DFT results

* amorphous Si3N4 with 4.3×10¹⁴ cm⁻² NH2 and 4.3×10¹⁴ cm⁻² NH, reaction N-H* + Ru(C6H6)(chd) → N-Ru(C6H6)(chd·H)* (Ru(C6H6)(chd) = (benzene)(1,3-cyclohexadiene)ruthenium), cell footprint 1.16 nm²: r2SCAN+rVV10 (remark: its edge-sharing tetrahedra may be unusually reactive; one patch of a glass that a learned potential made; other bonds change too; the slab has a lower form) d_H-C (new bond, product state) 1.17 Å, d_Ru-N (new bond, product state) 1.99 Å
* otherwise hydrogen-covered 4H-SiC(000-1), reaction SiH3* → SiH2* + H* (decomposition of an adsorbed fragment; the group's H moves to a surface C atom that is two bonds from its site) at two neighbouring top atoms (C-SiH3 and bare C), cell cross-section 0.98 nm² parallel to the surface: r2SCAN+rVV10 r(H-C), bond formed, in the product geometry 1.10 Å
* amorphous Ta2O5 with 4.7×10¹⁴ OH/cm², reaction O-H* + Mo(PhEt)2 → O-Mo(PhEt)(PhEt·H)* (Mo(PhEt)2 = bis(ethylbenzene)molybdenum), cell footprint 1.27 nm²: r2SCAN+rVV10 (remark: one patch of a glass that a learned potential made; the path runs on past a lower product; the slab has a lower form) d_H-C (new bond, product state) 1.09 Å, d_Mo-O (new bond, product state) 2.27 Å
* Cu2O(100) surface bearing 5.6 bridging OH groups per nm², representing the native oxide of copper, reaction O-H* + Ru(PhEt)(Et-chd) → O-Ru(PhEt)(Et-chd·H)* (Ru(PhEt)(Et-chd) = (1-ethyl-1,4-cyclohexadiene)(ethylbenzene)ruthenium), cell footprint 1.43 nm²: r2SCAN+rVV10 d_H-C (new bond, product state) 1.10 Å, d_Ru-O (new bond, product state) 2.13 Å